Calculated properties

Q: What does r²SCAN give for PtCoLa<sub>2</sub>N (space group P4/mmm)?
A: The mean Bader basin volume (La) is 20.6 Å³, the mean Bader basin volume (Co) is 15.8 Å³, the mean Bader basin volume (Pt) is 29.8 Å³ and the mean Bader basin volume (N) is 12.0 Å³.

Q: What does r²SCAN give for Ru-99 Moessbauer spectrometry of RhRuBaAs<sub>2</sub> (space group I-4m2)?
A: The isomer shift against Ru metal (Ru) is -0.52 mm/s, the quadrupole coupling (Ru) is 0.05 mm/s, the field gradient Vzz (Ru) is 0.59 ×10²¹ V/m² and the field gradient's asymmetry (Ru) is 0.00.

Q: What does r²SCAN give for ZrTaIr2 (space group Amm2)?
A: The shear modulus is 75.1 GPa, the Young's modulus is 204 GPa, the Poisson ratio is 0.36, the density is 15.8 g/cm³, the hydrostatic bulk modulus is 231 GPa and the universal anisotropy index is 2.6.

Q: What does r²SCAN give for Sn<sub>2</sub>Al<sub>3</sub>FeSc<sub>3</sub> (space group P-62m)?
A: The resistivity times mean free path along worst axis is 354 ×10⁻¹⁶ Ω m².

Task: estimate the r²SCAN result for Zn<sub>2</sub>Ag<sub>2</sub>Mg (space group P4/mbm).
Answer: resistivity times mean free path along worst axis 17.3 ×10⁻¹⁶ Ω m²

Q: What does r2SCAN+rVV10 give for C<sub>12</sub>H<sub>8</sub>B<sub>2</sub>Br<sub>2</sub>O<sub>2</sub> (space group P2<sub>1</sub>/c)?
A: The energy above hull is 257 meV/atom, the cohesive energy is 5.32 eV/atom and the density is 2.13 g/cm³.

Q: What does r²SCAN give for HfTa3V8 (space group P3m1)?
A: The elastic constant (C11) is 239 GPa, the elastic constant (C12) is 181 GPa, the elastic constant (C13) is 161 GPa, the elastic constant (C33) is 266 GPa, the elastic constant (C44) is 31.1 GPa and the elastic constant (C14) is -0.2 GPa.

Q: What does r²SCAN give for Sn<sub>3</sub>InNi<sub>4</sub>Sr<sub>2</sub> (space group P-4m2)?
A: The electrons per atom (filled shells, Ni 3d) is 9.0, the band centre from the Fermi level (filled shells, Ni 3d) is -1.60 eV, the electrons per atom (filled shells, In 5s) is 1.3, the band centre from the Fermi level (filled shells, In 5s) is -5.66 eV, the electrons per atom (filled shells, In 5p) is 2.4 and the band centre from the Fermi level (filled shells, In 5p) is -2.84 eV.

Q: What does r²SCAN give for BiZr<sub>4</sub>Sb (space group I4mm)?
A: The unscreened plasma energy of free electrons is 3.52 eV, the least unscreened plasma energy over polarisations is 2.38 eV, the lowest plasmon is 16.91 eV, the plasmonic quality −ε1/ε2 at 633 nm is 0.12, the sunlight absorbed by an opaque piece is 46 % and the daylight through a 10 nm film is 33 %.

Q: What does r2SCAN+U give for MoSrKF<sub>6</sub> (space group P-31c)?
A: The electron density of states mass is 0.37 m_e, the effective density of conduction states at 300 K is 5.7e+18 per cm³, the distance to the next conduction band of its spin is 1.04 eV, the distance to the conduction bottom of the other spin is 0.16 eV, the hole density of states mass is 21 m_e and the effective density of valence states at 300 K is 2.4e+21 per cm³.

Q: What does r²SCAN give for double perovskite RuDySr<sub>2</sub>O<sub>6</sub>?
A: The mean Bader charge (Sr) is 1.62 e, the mean Bader charge (Dy) is 2.14 e, the mean Bader charge (Ru) is 2.15 e and the mean Bader charge (O) is -1.26 e.

Task: estimate the r²SCAN result for Pt<sub>3</sub>Rh<sub>3</sub>Mo<sub>2</sub> (space group Pm).
Answer: nearest neighbours (Mo–Rh) 2.69 Å, nearest neighbours (Rh–Pt) 2.69 Å and nearest neighbours (Pt–Pt) 2.71 Å

Q: What does r2SCAN+rVV10 give for C13H9Fe2NO6S (space group P-1)?
A: The electron density of states mass is 8.4 m_e, the effective density of conduction states at 300 K is 6.1e+20 per cm³, the distance to the next conduction band is 0.00 eV, the hole density of states mass is 20 m_e, the effective density of valence states at 300 K is 2.2e+21 per cm³ and the distance to the next valence band is 0.03 eV.

Task: estimate the r²SCAN result for HgCu<sub>2</sub>S (space group I-42d).
Answer: mean Bader charge (Cu) 0.43 e, mean Bader charge (Hg) -0.06 e and mean Bader charge (S) -0.80 e

Q: What does r²SCAN give for CoHf3Se6 (space group R-3)?
A: The energy of formation is -1.3 eV/atom.

Q: What does r²SCAN give for AuCoFe<sub>2</sub>N (space group P4/mmm)?
A: The density is 11 g/cm³.